{"formula": "EuPt4In (100)", "sg": "F-43m", "case": "a half-occupied layer of Eu termination above 2 Pt", "xc": "DFT (r2SCAN)", "change in distance of the outermost Eu atoms from the slab midplane on relaxation [angstrom]": -0.17}
{"formula": "barium platinate (11-20)", "sg": "P63mc", "case": "O termination above BaPtO", "xc": "DFT (r2SCAN)", "change in distance of the outermost O atoms from the slab midplane on relaxation [angstrom]": -0.15}
{"formula": "ordered Mg0.4Cd0.6Se (100)", "sg": "I-4m2", "case": "Mg2Cd3Se5 termination above Mg2Cd3Se5", "xc": "r2SCAN+rVV10", "change in distance of the outermost Cd atoms from the slab midplane on relaxation [angstrom]": -0.52, "change in distance of the outermost Se atoms from the slab midplane on relaxation [angstrom]": 0.18, "change in distance of the outermost Mg atoms from the slab midplane on relaxation [angstrom]": -0.42}
{"formula": "BaMg12 (110)", "sg": "I4/mmm", "case": "a half-occupied layer of BaMg2 termination above 2 Mg", "xc": "DFT (r2SCAN)", "change in distance of the outermost Ba atoms from the slab midplane on relaxation [angstrom]": -0.03, "change in distance of the outermost Mg atoms from the slab midplane on relaxation [angstrom]": -0.08}